Calculated properties

PbMn2I8 [C2/m]; r2SCAN+U+rVV10; zz component of the Pb electric-field-gradient tensor in its principal axis system: 14.4 ×10²¹ V/m²; asymmetry parameter of the electric field gradient at Pb: 0.17; zz component of the Mn electric-field-gradient tensor in its principal axis system: 6.04 ×10²¹ V/m²; asymmetry parameter of the electric field gradient at Mn: 0.05; Mn quadrupolar coupling magnitude: 48.2 MHz; highest pure quadrupole resonance frequency of manganese: 14.5 MHz